- 4H-carborundum, nitrogen–magnesium complex (N_C–Mg_Si), 4H polytype, charge -1, on the Si site with 4 C at 1.88 to 1.89 Å and the C site with 4 Si at 1.88 to 1.90 Å: DFT-r2SCAN average Bader charge of 2 Si atoms 4.0 Å from the defect center 2.75 e